Calculated properties

Q: What does DD-RSH-CAM give for a Mo interstitial defect (Mo_i) in cubic ordered Ga0.25Al0.75P in P-43m (ordered alloy) (remark: a lower state may be missing; this method missed its lab check on levels)?
A: The FWHM at room temperature of the luminescence from hole capture by a centre of charge 0 is 0.24 eV.

Task: estimate the transition-state theory with Eckart tunneling on r2SCAN-D4//ωB97X-D3(BJ) result for the protolytic elimination of HCl from SiHCl3 + CH3CH2OH to form SiHCl2OCH2CH3 in the gas phase (remark: the same calculation in ωB97M-V missed its lab check on rates; part of the path wasn't followed, so the barrier may be higher).
Answer: base-10 logarithm of the limiting high-pressure rate constant k_∞ in cm³ molecule⁻¹ s⁻¹ at 100 °C -20.4, base-10 logarithm of the limiting high-pressure rate constant k_∞ in cm³ molecule⁻¹ s⁻¹ at 200 °C -19.2, base-10 logarithm of the limiting high-pressure rate constant k_∞ in cm³ molecule⁻¹ s⁻¹ at 300 °C -18.5 and base-10 logarithm of the limiting high-pressure rate constant k_∞ in cm³ molecule⁻¹ s⁻¹ at 400 °C -17.9

Task: estimate the r2SCAN+rVV10//rev-vdW-DF2 result for the reaction SiH3Cl* → SiH2Cl* + H* on Si-terminated PtSi(011) (axes b < a < c) precovered with 5.1 F per nm² (1.58 nm² cell) (remark: not checked against measurements; the surface itself rearranges; the layer rearranges into a higher form than its reference, and a lower one may exist; the products may have a lower form, or attract).
Answer: reaction energy relative to isolated adsorbed species, without coadsorbate interactions 0.74 eV

Task: estimate the DD-PBE0 on HSE06 geometries result for the Mn–vacancy complex (Mn_Ga–V_Ga) in GaN (charge -3, spin 2, about Cs symmetry, nucleus: Ga with 4 N at 1.85 to 1.99 Å, 3.11 Å from the atom with the most spin, mean of 2 alike) (remark: may be spin-contaminated).
Answer: C_Q(⁶⁹Ga) -32.6 MHz and spin-up minus spin-down electron count in the atom's Voronoi cell 0.008 electrons

Task: estimate the RPBE on rescaled r2SCAN geometries result for a pair of substitutional magnesium (replacing ruthenium) and interstitial carbon atoms in hexagonal Ru in P63/mmc (supercell, N_sites = 96) (remark: not checked against measurements; the interaction reaches far, so further shells and periodic images may matter; only an order of magnitude, with no vibrational entropy).
Answer: log₁₀ K_eq for the pairing reaction X + Y ⇌ XY at 100 °C (dilute limit, concentrations normalized per host atom) 4.7 and log₁₀ K_eq for the pairing reaction X + Y ⇌ XY at 400 °C (dilute limit, concentrations normalized per host atom) 3.1

Q: What does LAK on r2SCAN geometries give for a Ga atom (bonded to 4 O at 1.83 to 1.98 Å) in amorphous Ga-Zn oxide (Ga:Zn = 2:1) (defect-free, quenched sample 7) (remark: such values missed their lab check; a learned potential made the glass)?
A: The ⁷¹Ga QCC (C_Q) is 25.9 MHz.

Q: What does rev-vdW-DF2 give for the band of the antisymmetric C-H stretch of CH3 bonded to C (one mode per cell) at the reacting site before the step Et* + H* → C2H6 (earlier: C2H6 dissociates at a bond to H) on clean Rh(111) (simulation cell of 1.0 nm²) (remark: not checked against measurements)?
A: The I_IR per cell (E ⊥ surface) is 0.2 km/mol.

Q: What does LAK on r2SCAN geometries give for an O atom (bonded to 3 Ga at 1.82 to 2.11 Å) in Ga2O3 in the amorphous phase (defect-free quenched configuration #5) (remark: such values missed their lab check; a learned potential made the glass)?
A: The ¹⁷O C_Q is 4.52 MHz.

Q: What does r2SCAN+rVV10 give for an m-ZrO2 (001) slab in vacuum (P21/c, 6 cation layers) ((2×1) surface supercell, unpassivated, 1 Ta_Zr + 1 N_O per 54 Å², dopants in the top cation layer) (remark: not checked against measurements)?
A: The dissolution energy of monoclinic TaON in the host, releasing monoclinic ZrO2 is -0.099 eV per Ta and the change in vacuum-level offset upon doping (face nearer the dopants minus far face) is -0.26 eV.

Q: What does ωB97X-D3(BJ) give for gaseous CrCp(OH)⁻ (sextet, anion of: (cyclopentadienyl)(hydroxo)chromium)?
A: The center-to-ligand d_min(Cr–C) is 2.416 Å, the longest center-to-ligand Cr–C distance is 2.740 Å, the Cr–O interatomic distance is 1.947 Å and the Cnt–Cr–O angle (Cnt = cyclopentadienyl centroid) is 141 °.

Task: estimate the r2SCAN on HSE06 geometries result for the F–Y complex (F_O–Y_Ge) in α-quartz GeO2 in P3121 (charge +1, spin 1/2, about C1 symmetry, nucleus: Y with 5 O at 2.00 to 2.76 Å and 1 F at 2.19 Å, part of the defect, 2.63 Å from the atom with the most spin).
Answer: spin-up minus spin-down electron count in the atom's Voronoi cell -0.006 electrons

Q: What does r2SCAN meta-GGA give for antisite Ga on the As sublattice (Ga_As) in GaAs (spin-polarized, total moment 1 μB at charge state -1 and 0 μB at charge state -2) (remark: such values missed their lab check)?
A: The PL band width W(0 K) for electron capture by the -1 state is 0.15 eV and the FWHM at 0 K of the luminescence from hole capture by a centre of charge -2 is 0.11 eV.

Q: What does LAK with a full core hole on r2SCAN geometries give for an O atom (neighbours Ga at 1.88 Å (which has 3 O), In at 2.05 Å (5 O), In at 2.18 Å (6 O); 2.96 Å from the defect) at an O vacancy (charge 0; the missing O was bonded to 1 In, 1 Ga and 1 Zn; nearest metals Ga at 1.4 Å, Zn at 1.6 Å, In at 2.1 Å, Zn at 3.3 Å and Zn at 3.4 Å) in amorphous phase of In-Ga-Zn-O with 5:1:3 cation stoichiometry (broadening of 1 eV, energy axis shifted so the ZnO peak matches experiment) (remark: not checked against measurements; a learned potential made the glass)?
A: The maximum cross-section σ_max of the 1st of 3 O K-edge absorption peaks is 0.84 Mb, the O K-edge XAS peak cross-section (peak 2 of 3) is 0.88 Mb and the σ_abs at the 3rd of 3 O K-edge peaks is 0.31 Mb.

Q: What does r2SCAN+rVV10 give for the reaction Al-O + NH3 → Al-NH2 + H-O of one molecule with one Al-O bond in Al2SiO5 glass (one scissile bond of 1.7 Å selected for a low-lying transition state, with 4 O around the target Al and 2 Al around the leaving O, whose other bond is at 126° to it) (remark: barely checked against measurements; a learned potential made the glass; other bonds change too; probably about 0.2 eV too low, to judge by coupled cluster on molecules; the search is unsure in glasses with a metal; the attacked bond doesn't fully break)?
A: The transition state energy E_TS (referenced to the free gas and pristine glass) is -0.17 eV.

Task: estimate the r2SCAN+rVV10 result for a free-standing (011) film of 8 cation layers cut from polar orthorhombic (Pca21) HfO2 (polar axis c, with 3 × (O replaced by NH) on each face per 37 Å² cell) (remark: not checked against measurements; includes the effect of the field from its faces' net charge; it may have no barrier to the lower form; only metastable).
Answer: excess normal force per unit width per face along the 5.22 Å cell edge (positive in tension) 0.34 N/m

Q: What does r2SCAN on r2SCAN+rVV10 geometries give for a surface O atom (bonded to 3 Zr, and to Hf of the adsorbate; 0.9 Å below the adsorbate-free surface's top heavy atom) beside intact adsorbed HfF4 on hydroxylated monoclinic ZrO2(-111) surface (4.5 bridging OH/nm²) (adsorbate coverage of 0.75 per nm²) (remark: a bond of the surface opens)?
A: The ground-state Bader charge of O is -1.36 e and the Bader atomic charge q(O) in the core-hole final state, hole charge counted is -0.83 e.